Computed values

compound & space group & method & remark & lowest optical phonon frequency at Γ (imaginary shown as negative) [cm⁻¹] \\
\hline
V4Rh4Co & I4/mmm & DFT (PBEsol) & - & 110.8 \\
Sc5IrPt4 & P4/mmm & PET-OMat-S (machine-learned potential) & - & 41.58 \\
Al2CS & I-42d & DFT (PBEsol) & - & 183.6 \\
AgInSn & P2/m & DFT (PBEsol) & - & 34.33 \\
MgPdF4 & Cmmm & SevenNet-l3i5 (machine-learned potential) & doubtful: it relaxed to a cell whose proportions differ from the given one's by over 8% & 42.23 \\
BaNiSnGe2 & I4mm & SevenNet-0 (machine-learned potential) & - & 64.95 \\
SrPd4In6 & I-42m & PET-OMat-S (machine-learned potential) & - & 43.85 \\
CdZn4S2Te3 & R3m & Stillinger-Weber (force field) & - & 39.12 \\
LaY2Ni4Zn2 & C2/m & SevenNet-0 (machine-learned potential) & - & 46.06 \\
GeGaSbSe & P3m1 & PET-OMAD-S+D3(BJ) (machine-learned potential) & doubtful: it relaxed to a cell whose proportions differ from the given one's by over 8% & 46.95 \\
Sc4N2Se3 & C2/m & DFT (PBEsol) & - & 80.21 \\
MgV4GaC2 & P-6m2 & DFT (PBEsol) & - & 91.51 \\
In5P2As3 & C2 & DFT (PBEsol) & - & 60.94 \\
Ir2Cu3 & R-3m & MACE-MPA-0 (machine-learned potential) & - & 62.85 \\
CaZnO2 & Pnma & rigid-ion Morse (force field) & - & 67.84 \\
W2IrPt & P4/mmm & PET-OMat-S (machine-learned potential) & - & 91.23 \\
Ca2YAg & P4mm & DFT (PBEsol) & - & 86.71 \\
YCu2As2 & P-3m1 & PET-OMat-S (machine-learned potential) & - & 72.24 \\
Ba3LaS4 & P2/c & DFT (PBEsol) & - & 69.73 \\
Co2PtTe6 & P-31m & PET-OMat-S (machine-learned potential) & - & 74.46 \\
HgPtCl6 & C2/m & PET-OMat-S+D3(BJ) (machine-learned potential) & - & 40.97 \\
Nb5W3 & P4/mmm & PET-OMat-S (machine-learned potential) & - & 42.81 \\
SrMgNiGa & R3m & DFT (PBEsol) & - & 87.89 \\
Ti5VRh6 & Immm & PET-OMat-S (machine-learned potential) & - & 89.81 \\
Sc2Co3Ga & P63/mmc & DFT (PBEsol) & doubtful: it relaxed to a cell whose proportions differ from the given one's by over 8% & 94.40 \\
IrCo2AgAl4 & R-3m & SevenNet-l3i5 (machine-learned potential) & - & 70.93 \\
Ba6Sr8Ni & R-3 & DFT (PBEsol) & - & 39.84 \\
Ni3AgAl4 & R3m & EAM (force field) & - & 43.77 \\
PbSnPo2 & R-3m & PET-MAD-S 1.6 (machine-learned potential) & - & -26.98 \\
Na2HfI6 & R-3 & PET-OMat-S+D3(BJ) (machine-learned potential) & - & 28.23 \\
BaSr3Pd & Cmc21 & DFT (PBEsol) & - & 30.90 \\
Fr2TeS2 & Cmc21 & PET-MAD-S 1.6 (machine-learned potential) & - & 17.51 \\